Computed values

LiIn3As2Te2 (P-4m2); optB86b-vdW; directionally averaged hole effective mass (harmonic mean) 0.118 m0
CsLiCdTe2 (I-4m2); DFT (PBEsol); elastic stiffness coefficient c13 12.30 GPa; elastic stiffness coefficient c33 29.65 GPa; elastic stiffness coefficient c44 11.55 GPa; Hill-averaged Poisson ratio 0.247; polycrystalline longitudinal sound velocity 2.675 km s⁻¹; polycrystalline transverse sound velocity 1.551 km s⁻¹
Fr2NaTl3Cl6 (Amm2); DFT (r2SCAN); density 4.776 g cm⁻³; mean NN distance 3.046 angstrom; unit-cell parameter a 6.498 angstrom; length of lattice vector b 6.624 angstrom; c-axis length 20.92 angstrom; average first-shell bond length around the Na site 2.642 angstrom
ordered Sn0.5Ge0.5 (P-3m1), P = 4 GPa; hybrid DFT (HSE06); volume 27.1 Å³ per atom
GaAlNP (R3m), +0.5% (0001) biaxial strain; BLYP+D3(BJ); volume 16.0 Å³ per atom
Y3Tl3ZrTe8 (R-3m); DFT (PBEsol) (remark: without LO-TO splitting); highest optical phonon frequency at Γ 187 cm⁻¹
MoTi2SiC4 (P3m1); DFT (PBEsol) (remark: without LO-TO splitting); highest optical phonon frequency at Γ 778 cm⁻¹
RuAgZnSn (F-43m); MACE-MPA-0 (machine-learned potential); ΔHf 0.07 eV/atom